When the third transition state in the aqueous cleavage of the Hf-N bond of HfF3-NHHf(OH)3 (a cluster model of the oxidised surface of a nitride of Hf) by H2O2 (keeping its O-O bond) (3 further explicit waters, etchant at 1 mol/L, a path on which the metal first binds the new group; at this point: Hf-N breaks) is calculated with B3LYP-D4/C-PCM, the length of the Hf–N bond to the leaving group is 3.378 Å and the modulus of the imaginary frequency ωi is 91 cm⁻¹.

When the gas-phase protolysis Hf(N(CH3)2)4 + (CH3)2NNH2 → Hf(CH3N(CH3)NH)(N(CH3)2)3 + HN(CH3)2 is calculated with ωB97X-D3(BJ), the length of the newly formed Hf–N bond in the first product is 2.07 Å, the MBO of the newly formed Hf–N bond in product 1 is 1.16, the Hf Hirshfeld charge (first product) is 0.68 e, the distance between the newly bonded H and N atoms in the second product is 1.01 Å and the Mayer's bond order for the new hydrogen-nitrogen bond in the second-listed product is 0.98.

We ran B3LYP-D4/C-PCM on TS2, aqueous HCl attack cleaving Hf-N in the cluster HfF₃-NH₂ (oxidized surface of a nitride of Hf) (3 further explicit waters, etchant at 1 mol/L, its parts already together, a path on which the metal first binds the new group; at this point: Hf-N breaks and H transfer) and found that its length of the Hf–N bond to the leaving group is 3.071 Å and its modulus of the imaginary frequency ωi is 172 cm⁻¹.

When the transition state of the gas-phase protolysis Hf(N(CH3)2)3Cp + N2H4 → Hf(N(CH3)2)2(NH2NH)Cp + HN(CH3)2 (on the singlet potential energy surface) is calculated with ωB97X-D3(BJ), the Hf-N distance (breaking bond) is 2.36 Å, the MBO of the breaking Hf–N bond is 0.51, the H-N distance (breaking bond) is 1.18 Å, the MBO of the breaking H–N bond is 0.59, the forming Hf–N bond length is 2.34 Å and the Hf–N Mayer bond order (forming bond) is 0.90.

We ran B3LYP-D4/C-PCM on TS2, aqueous HCl attack cleaving Hf-N in the cluster HfF₃-NHHf(OH)₃ (oxidized surface of a nitride of Hf) (3 further explicit waters, etchant at 1 mol/L, its parts already together, a path on which the metal first binds the new group; at this point: Hf-N breaks) and found that its length of the Hf–N bond to the leaving group is 3.470 Å and its modulus of the imaginary frequency ωi is 70 cm⁻¹.